At the DFT-r2SCAN level, LiAc2HS3 [Immm] shows a principal EFG component V_zz at the Li site of -0.143 ×10²¹ V/m², a η of the EFG at Li of 0.79, a Li quadrupolar coupling magnitude of 0.138 MHz, a highest NQR transition frequency for Li of 0.076 MHz, a principal EFG component V_zz at the Ac site of 12.9 ×10²¹ V/m² and a η of the EFG at Ac of 0.48. At the DFT-r2SCAN level, Hf2TiIn [P4/mmm] shows an interband imaginary permittivity ε″ at 3 eV of 12 and an interband imaginary permittivity ε″ at 5 eV of 8.4. According to DFT-r2SCAN, ThMgSi2 [I4_1/amd] has a Mg quadrupolar coupling magnitude of 1.34 MHz and a highest NQR transition frequency for Mg of 0.397 MHz. According to r2SCAN+U, LaTi(PO4)2 [C2] has an electron DOS effective mass of 13 m_e, a 300 K effective density of conduction-band states N_C of 1.1e+21 cm^-3, a spacing of the two lowest conduction bands in the spin channel of the CBM of 0.10 eV, a m_h* of 26 m_e, a valence band DOS mass of 17 m_e and a 300 K effective density of valence-band states N_V of 1.7e+21 cm^-3.